Simulation summary

When ordered YTa₀.₅Nb₀.₅O₄ in C2, no. 5 is calculated with GGA-PBE, the mean distance from Nb to its 4 nearest neighbours is 1.898 Å and the mean distance from Ta to its 4 nearest neighbours is 1.914 Å.
When NbSi₂C₃ in Cmc2₁, no. 36 is calculated with GGA-PBE, the mean distance from Nb to its 4 nearest neighbours is 2.175 Å.
We ran GGA-PBEsol on Mn₂Nb₂O₇ in C2/m, no. 12 (remark: not the ground state) and found that its mean distance from Nb to its 4 nearest neighbours is 1.874 Å.
When LaYNb₂O₈ in C2, no. 5 is calculated with LDA, the mean distance from Nb to its 4 nearest neighbours is 1.863 Å.